Simulation summary

We ran hybrid DFT (HSE06) on PdZn$_{5}$ [No. 38] (remark: doubtful: it includes the strain energy of another functional's geometry) and found that its energy of formation is -0.26 eV/atom.
When the (001) facet of CdTe [No. 62] (film thickness 15.3 Å) is calculated with hybrid DFT (HSE06), the surface energy is 0.10 J/m2.
When a neutral Zr vacancy in Sc3ZrSn2 [P-4m2] (24-atom cell, from the pure elements) is calculated with MACE-MPA-0 (machine-learned potential), the defect formation energy is 1.12 eV.
We ran HSE12s on B substituting for N (site 3 of 5) in Ti4Mo4C3N5 [P3m1] (6.67% B) and found that its density of states within about 0.4 eV of the Fermi level is 0.410 states/eV per atom.
We ran hybrid DFT (HSE06) on the (111) facet of AuCu3-type Tl$_{3}$Yb (film thickness 5.4 Å) (remark: 4f levels left out) and found that its theoretical band gap is 0.00 eV.
We ran DFT (PBEsol) on CoFeSb$_{2}$Ti$_{2}$ [No. 160] and found that its energy of formation is -0.56 eV/atom.
We ran DFT (r2SCAN) on a H$_{\mathrm{i}}^{0}$ center in Ga$_{4}$NiRuY$_{2}$ [No. 38] (32-atom host supercell, chemical potentials taken from the elemental phases) and found that its defect formation energy is -0.28 eV.
We ran hybrid DFT (HSE06) on normal spinel Ga$_{2}$MnO$_{4}$ (remark: not the ground state) and found that its energy of formation is -2.02 eV/atom.
When a Sb$_{\mathrm{Te}}$ center (site 2 of 2) in In$_{3}$LaTe$_{6}$Y$_{2}$ [No. 12] (1 of 18 replaced) is calculated with r²SCAN+SOC (remark: doubtful: it includes the strain energy of another functional's geometry), the substitution energy is 1.26 eV.
We ran SCAN on a neutral Sc-on-Ir antisite in Sc3Ir2In3 [P-62m] (24-atom cell, from the pure elements) (remark: doubtful: it includes the strain energy of another functional's geometry) and found that its defect formation energy is 1.92 eV.
When the (11-20) facet of LaS$_{2}$Y [No. 166] (film thickness 5.9 Å) is calculated with DFT (PBEsol), the density of states within about 0.2 eV of the Fermi level is 0.595 states/eV per atom.
We ran HSEsol on an In$_{\mathrm{Cd}}$ center (site 2 of 3) in ordered Zn$_{0.5}$Cd$_{0.5}$Te [No. 156] (x_In = 11.1%) (remark: doubtful) and found that its net spin moment of the cell is 0.500 μB and its largest spin moment on one atom is 0.129 μB.
When the (010) facet of N$_{3}$WY [No. 26] (film thickness 11.8 Å) is calculated with DFT (r2SCAN), the theoretical band gap is 1.68 eV.
When the (100) facet of CoGdSi$_{3}$ [No. 107] (film thickness 8.1 Å) is calculated with hybrid DFT (HSE06) (remark: doubtful: it includes the strain energy of another functional's geometry), the surface energy is 1.32 J/m2.
When a Va$_{\mathrm{F}}^{0}$ center in a sheet of CF$_{2}$Sc$_{2}$ (35-atom host supercell, chemical potentials taken from the elemental phases) is calculated with SevenNet-l3i5 (machine-learned potential), the defect formation energy is 5.19 eV.
We ran DFT (r2SCAN) on the (100) facet of AgO$_{4}$VZn [No. 82] (film thickness 10.1 Å) and found that its surface energy is 0.55 J/m2.
We ran DFT (r2SCAN) on the (110) facet of ordered Sn$_{0.25}$Ge$_{0.75}$ [No. 122] (4.2 Å layer with hydrogen surface passivation) and found that its distance between the film's outermost nuclei other than H is 2.172 Å and its shortest distance between two atoms other than H is 2.429 Å.
When the (110) facet of ordered Hf$_{1.5}$Zr$_{0.5}$Co [No. 26] (film thickness 3.8 Å) is calculated with hybrid DFT (HSE06), the density of states within about 0.2 eV of the Fermi level is 0.986 states/eV per atom.
When a Va$_{\mathrm{Pt}}^{0}$ center in In$_{4}$Pd$_{3}$Pt [No. 166] (32-atom supercell) is calculated with hybrid DFT (HSE06), the density of states within about 0.4 eV of the Fermi level is 0.305 states/eV per atom.
When a Va$_{\mathrm{H}}^{0}$ center in H$_{6}$IrK$_{2}$Rb [No. 225] (30-atom host supercell, chemical potentials taken from the elemental phases) is calculated with BEEF-vdW (remark: doubtful: it includes the strain energy of another functional's geometry), the defect formation energy is 1.32 eV.
When a Va$_{\mathrm{Ga}}^{0}$ center (site 1 of 4) in ordered GaTe$_{0.25}$Se$_{0.75}$ [No. 11] (32-atom supercell) is calculated with HSE06+D3(BJ), the theoretical widest gap near the Fermi level is 1.345 eV and the theoretical gap between filled and empty levels is 0.000 eV.
We ran DFT (PBEsol) on In2Al2AsSb3 [P3m1] and found that its shear modulus (Hill average) is 24.29 GPa, its Young's modulus (Hill average) is 62.82 GPa, its elastic constant C11 is 85.44 GPa, its elastic constant C12 is 37.65 GPa, its elastic constant C13 is 26.86 GPa and its elastic constant C33 is 102.5 GPa.
When a (10-10) film of PtAg5 (about 13 Å thick ({11-20} on the underlying hexagonal axes), with Cu for the outermost Ag) is calculated with BLYP, the work function is 4.09 eV.
We ran DD-RSH-CAM on Sr4CaTe5 [I4/mmm] and found that its theoretical widest gap near the Fermi level is 2.836 eV and its theoretical gap between filled and empty levels is 2.836 eV.
When the (10-11) facet of Ag$_{2}$Cu$_{3}$ [No. 166] (film thickness 4.7 Å) is calculated with vdW-DF-cx, the work function is 4.37 eV.
When a free-standing 2D crystal of Bi$_{2}$SbScSe$_{6}$ [No. 8] (number of layers: 2) is calculated with DFT (LDA), the hole mass (harmonic mean over directions) is 0.763 m_e.
When Ca$_{3}$Ni$_{4}$Si$_{4}$ [No. 217] is calculated with r²SCAN+rVV10, the density of states within about 0.4 eV of the Fermi level is 0.502 states/eV per atom.
When a Va$_{\mathrm{Si}}^{0}$ center in ordered Ge$_{0.75}$Si$_{0.25}$ [No. 148] (64-atom supercell) is calculated with DFT (r2SCAN), the density of states within about 0.4 eV of the Fermi level is 0.135 states/eV per atom.
When Sc substituting for Y in Mg2YAg [Cmcm] (1 in 8) is calculated with hybrid DFT (HSE06), the substitution energy is 0.46 eV.
We ran DFT (r2SCAN) on CoNi$_{2}$Pt [No. 123] and found that its density of states within about 0.4 eV of the Fermi level is 0.910 states/eV per atom, its spin polarisation near the Fermi level is -68.59 % and its largest spin moment on one atom is 2.045 μB.
When a Ga$_{\mathrm{Cd}}$ center (next to 4 S) in ordered Mg$_{0.4}$Cd$_{0.6}$S$_{0.8}$Te$_{0.2}$ [No. 119] (1 of 15 replaced) is calculated with DFT (r2SCAN), the lattice constant a is 4.223 Å, the lattice constant c is 29.07 Å, the mean distance from the doped site to its 4 nearest neighbours is 2.374 Å and the change in volume per atom is -0.142 %.
We ran mBEEF on a Mo$_{\mathrm{Zr}}$ center (next to 2 In and 10 Zr) in InZr$_{5}$ [No. 189] (1 of 30 replaced) and found that its density of states within about 0.4 eV of the Fermi level is 0.985 states/eV per atom.